First-principles data

hexagonal close-packed aluminium(101̄0) surface, film thickness 12.4 Å by MS2 -> work function 4.03 eV; vs lab value: Al (phase not stated): work function = 4.3 eV (typical value, very clean surface)
TaReS₄ (space group Pm, #6) by r2SCAN+rVV10 -> electron effective mass 0.65 electron masses
fluorite-type LuH2 (space group Fm-3m) by revPBE+D3(BJ) -> density of states within about 0.2 eV of the Fermi level 0.194 states/eV per atom, mean Fermi velocity 7.208 10⁵ m/s
chromium(III) oxide chloride (CrOCl) (space group Pmmn, #59), two-dimensional structure, 3-layer by r2SCAN+rVV10 -> mean distance to the nearest neighbour 2.088 Å, height between the outermost atoms 20.47 Å, mean spacing of the layers 7.704 Å